At the PBEsol ΔSCF on HSE06 geometries level, a Si atom (bonded to 3 O at 1.61 to 1.64 Å and 1 Si at 2.38 Å; 1.1 Å from the defect's centre; 4.1 Å into the amorphous SiO2 from the interface) at an O vacancy (charge 0; 4.7 Å into the amorphous SiO2 from the interface) in a stack of SiO2 on Si(110) (remark: atoms' shifts narrowly missed their lab check; one small model of the interface; the frozen core made Si's shifts 12% too large in test molecules; includes this model's interface dipole) shows a binding-energy shift of the Si 2p photoemission line from its mean position in the defect-free Si interior of 2.85 eV, an initial-state component of the Si 2p binding-energy shift, referenced to the average peak position inside the pristine silicon of 1.00 eV and a screening contribution to the Si 2p binding-energy shift with respect to the average inside the silicon without the defect of 1.85 eV.